First-principles data

zinc blende AlSb
functional: r²SCAN+rVV10
D_calc: 4.23 g/cm^3
signed distance to the hull of all other phases (positive above): -238 meV per atom
cohesion energy: 3.51 eV/atom
lab value: density = 4.26 g/cm³ (300 K), cohesive energy = 3.6 eV per atom (enthalpy of atomisation)

SrIr4B4 [P42/n], (110) surface
functional: PBEsol
E_vac − EF: 2.78 eV

InCa2 [Pnma], (010) facet
functional: r²SCAN
E_vac − EF: 3.21 eV

Zr2PbCaO6 [P1]
functional: r²SCANh
enthalpy of formation: -3.14 eV/atom

SiI2Br [C2/m], (111) facet
functional: r²SCAN+rVV10
surface energy γ: 0.11 J/m2

reidite (ZrSiO4) [I4_1/a], (001) facet
functional: r²SCAN
surface energy γ: 1.15 J/m2

PdTe5 [P2/m]
functional: r²SCAN
mean atomic volume: 29.6 Å³/atom

Sn4AuCs3 [Pmmn]
functional: r²SCAN
mean atomic volume: 43.9 Å³/atom

InAsTe [Pnma]
functional: r²SCAN+rVV10
net spin moment: 0.00 Bohr magnetons per atom

Hg2InBi5 [Cm]
functional: r²SCAN+rVV10
bulk modulus B0: 38 GPa

tetragonal spinel Cr2CuO4
functional: r²SCANh
calculated band-gap energy: 1.56 eV

YSb3S6 [P2_1/m]
functional: r²SCAN+rVV10
mean atomic volume: 23.6 Å³/atom